When Ca4TiN4 [P-1] is calculated with hybrid DFT (HSE06), the calculated band gap is 2.5 eV.

When La2Sc2Ga2O [I4/mmm, tetragonal] is calculated with Boltzmann equation in r2SCAN (remark: without scattering by electrons; metallic, and in good metals electrons carry most of the heat; the lattice part leaves out scattering by electrons, so may be too high), the ratio of the best direction's lattice thermal conductivity to the worst's at 300 K by the Boltzmann equation in r2SCAN is 2.34, the lattice thermal conductivity in r2SCAN at 300 K in the worst direction is 3.64 W/(m K) and the mean lattice thermal conductivity at 300 K by the Boltzmann equation in r2SCAN is 6.89 W/(m K).

We ran DFT (r2SCAN) on SrRh4Si3 [P21/m] and found that its phonon-limited resistivity at 300 K is 33 μΩ cm.

We ran DFT (r2SCAN) on Fe5Ga3 [I4/mmm, tetragonal] and found that its largest atomic moment is 2.80 μB, its magnetisation is 1.44 T, its size of the spin polarisation at Fermi level is 29 % and its lead of parallel spins over the best other order is 27 meV per magnetic atom.

We ran r2SCAN+D4 on SiAs4Te7 [P-3m1, trigonal] (remark: with spin-orbit coupling) and found that its energy above competing phases is 83 meV/atom.

We ran DFT (r2SCAN) on δ′-Ti2N [I41/amd] and found that its density is 4.83 g/cm³, its cohesive energy is 6.16 eV/atom and its states at Fermi level is 0.406 per eV per atom. Experiment gives Ti2N (P42/mnm) a density of 4.913 g/cm³ (X-ray density).

When the (110) facet of Ga11S16 [P-4m2, tetragonal] is calculated with DFT (r2SCAN), the surface energy is 0.2 J/m2.

We ran r2SCAN+rVV10 on Tl2Hg3S4 [C2/c, monoclinic] and found that its density is 8.24 g/cm³, its energy above competing phases is -11 meV/atom and its cohesive energy is 2.43 eV/atom.

We ran r2SCAN+U on GaV3O8 [Cm, monoclinic] (remark: without scattering by spins) and found that its lattice thermal conductivity along a at 300 K by the Boltzmann equation in r2SCAN+U is 3.17 W/(m K), its lattice thermal conductivity along b at 300 K by the Boltzmann equation in r2SCAN+U is 5.36 W/(m K), its lattice thermal conductivity along c at 300 K by the Boltzmann equation in r2SCAN+U is 2.35 W/(m K), its lattice thermal conductivity in its best direction at 300 K by the Boltzmann equation in r2SCAN+U is 5.36 W/(m K) and its mean lattice thermal conductivity with one isotope of each element at 300 K by the Boltzmann equation in r2SCAN+U is 3.61 W/(m K).

We ran r2SCAN+rVV10 on Ag2ZnSiS4 [Pc, monoclinic] and found that its formation energy is -0.6 eV/atom.

We ran r2SCAN+rVV10 on MgCd7Se8 [F-43m] and found that its formation energy is -0.8 eV/atom.

We ran r2SCAN+rVV10 on LaSbS3 [Pnma, orthorhombic] and found that its net magnetic moment is 0.0 μB/atom.

We ran r2SCAN, with independent particles on MgZr3N4 [I4/mmm, tetragonal] and found that its film's extinction coefficient k at 365 nm is 0.59 and its film's refractive index n at 365 nm is 2.16.

We ran DFT (r2SCAN) on the (112) facet of TaMo4 [I4/mmm, tetragonal] and found that its work function is 4.2 eV.

When barium calcium carbonate [P21/m, monoclinic] is calculated with Boltzmann equation in r2SCAN, the share of the lattice thermal conductivity that is tunnelling between modes at 300 K by the Boltzmann equation in r2SCAN is 30.44 %, the ratio of the best direction's lattice thermal conductivity to the worst's at 300 K by the Boltzmann equation in r2SCAN is 1.58, the lattice thermal conductivity in its worst direction at 300 K by the Boltzmann equation in r2SCAN is 0.97 W/(m K), the mean width of the phonons, as a share of their frequency, at 300 K by the Boltzmann equation in r2SCAN is 7.38 % and the mean lattice thermal conductivity in r2SCAN at 300 K is 1.28 W/(m K).

When Mn6Si2B [P-62m, hexagonal] is calculated with DFT (r2SCAN), the shear modulus is 104 GPa and the Young's modulus is 247 GPa.